Calculated properties

* amorphous Si3N4 with 4.3 NH2 and 4.3 NH per nm², reaction N-H* + TiI4 → N-TiI3* + HI, 1.16 nm² cell: r2SCAN+rVV10 (remark: not checked against measurements; its edge-sharing tetrahedra may be unusually reactive; one patch of a glass that a learned potential made; other bonds change too; the slab has a lower form) reaction energy including product desorption, relative to the separated reactants -0.54 eV
* (110) SrO/BaO superlattice in the rock-salt structure, 1/1 periodicity in cation planes, stress-free P4mm structure, pseudocubic frame with a ≤ b: r2SCAN+rVV10 (remark: not checked against measurements) a 5.352 Å, unit cell parameter b 5.352 Å, cell length c 5.351 Å, V$_{f}$.u. 38.32 Å^3
* In-Ga-Zn oxide (amorphous, 10:1:1 metal atomic ratio), In atom (bonded to 6 O at 2.12 to 2.33 Å), quenched, defect-free, sample ID 3: DFT (r2SCAN) (remark: such values missed their lab check, which had only other elements; a learned potential made the glass) quadrupole coupling constant C_Q of ¹¹⁵In 158 MHz, quadrupolar asymmetry 0.58
* the aqueous equilibrium [Al(H2O)6]³⁺ ⇌ [Al(OH)(H2O)5]²⁺ + H⁺: LC-ωPBE-D3(BJ)/SMD//B3LYP-D4 with no outer waters and a literature proton hydration energy (remark: the same calculation in ωB97M-V/SMD missed its lab check; the method's mean absolute error on like measurements is 4.1 log units) −log K$_{a}$ at 25 °C 0.0
* melt-quenched amorphous InGaZnO$_{4}$ (quench rate 3 K/ps), In atom (bonded to 5 O at 2.03 to 2.27 Å), quenched, defect-free, sample ID 3: r2SCAN with semicore states (remark: such values missed their lab check, which had only other elements; a learned potential made the glass) quadrupole coupling constant C_Q of ¹¹⁵In -339 MHz
* gas-phase reaction AsH2(NH2) → AsH2 + NH2: CCSD(T)//PBE0-D3(BJ) (remark: not checked against measurements) BDE_298 263.9 kJ mol⁻¹
* methylated amorphous SiO$_{2}$ as a model for SiOCH, with 2.8 Si–CH$_{3}$ nm⁻² and 1.4 OH nm⁻², reaction OH* + pyrrole → NC4H4* + H2O, 1.45 nm² surface unit cell: r2SCAN+rVV10 (remark: not checked against measurements; one patch of a glass that a learned potential made; the slab may have a lower form) ΔE$_{rxn}$ (separated reactants → adsorbed products) 0.01 eV, reaction energy including product desorption, relative to the separated reactants 0.39 eV, energy cost of desorbing the volatile by-product 0.38 eV
* reaction CH3OH* → CH3* + OH* on Rh(111) precovered with 1.9 acac per nm², 1.57 nm² cell, acac: acetylacetonate: rev-vdW-DF2 (remark: not checked against measurements) reaction energy for separately adsorbed reactants and products -0.03 eV
* vapor-phase ligand metathesis of Rh(CH$_{2}$CHCH$_{2}$)(CO)$_{2}$ with BH$_{3}$ giving RhH(CO)$_{2}$ and BH$_{2}$CH$_{2}$CHCH$_{2}$: transition-state theory with Eckart tunneling on PBE0-D3(BJ)//ωB97X-D3(BJ) (remark: not checked against measurements; in ωB97M-V at 300 °C it's limited by the products' separation, so only an upper bound; overstated, as the saddle lies below the reactants) log10 k at 100 °C (high-pressure limit, k in cm³ molecule⁻¹ s⁻¹) -19.4, log10 k at 200 °C (high-pressure limit, k in cm³ molecule⁻¹ s⁻¹) -16.6, log10 k at 300 °C (high-pressure limit, k in cm³ molecule⁻¹ s⁻¹) -14.8, log10 k at 400 °C (high-pressure limit, k in cm³ molecule⁻¹ s⁻¹) -13.6
* Cl on O's site in amorphous In-Ga-Zn oxide (In:Ga:Zn = 1:3:2), mean over sites, Fermi level at the conduction band minimum, against ½Cl2 and ½O2: DD-PBE0 (remark: a learned potential made the glass; not checked against measurements) energy of formation for charge state +1 3.02 eV
* 4H-SiC, Sc$_{Si}$–P$_{C}$ complex, 4H polytype, +1 charge state, Cs symmetry close to C_3v: RPBE at r2SCAN's lattice mean separation of the defect's phosphorus atom from 3 neighbouring silicon atoms 2.148 Å
* thermal ALD of RuSi on Ru/Si-terminated CsCl-type RuSi(110) from RuCl4, then SiCl4, then H2, doses: 10 Pa for 2 s then 100 Pa for 10 s then 100 Pa for 10 s, with 5 s purges: a mean-field microkinetic model on optB88-vdW//rev-vdW-DF2 (worse than guessing on published processes) (remark: this model missed its lab check; growth from the precursor alone may be false; unlimited, CVD-like growth from an endless supply of gas, off the film's composition) net areal density of Ru atoms added per cycle at 300 °C 2.5 atoms/nm², net areal density of Si atoms added per cycle at 300 °C 0.00 atoms/nm², net areal density of Ru atoms added per cycle at 400 °C 18 atoms/nm², net areal density of Si atoms added per cycle at 400 °C 0.00 atoms/nm²